Pt5CuP in P4/mmm, on the lattice of Pt5AgP
functional: MS1
computed E_gap: 0.0 eV

LaAgGa2Al in I-4m2
functional: r2SCAN meta-GGA
computed E_gap: 0.0 eV

WCo in Pmma
functional: r2SCAN+SOC
computed E_gap: 0.0 eV

Cd2MgSe3 in Immm
functional: HSE06 hybrid DFT
computed E_gap: 0.7 eV

NaIn3As2Se2 in P-4m2
functional: r2SCAN meta-GGA
computed E_gap: 0.7 eV

Hf2Pt2GaBi in Pmm2
functional: MVS
computed E_gap: 0.6 eV

ZnIn4P4Se in R3m
functional: MS1
computed E_gap: 1.0 eV

Hf4ZrN4 in I4/m
functional: rVV10
computed E_gap: 0.0 eV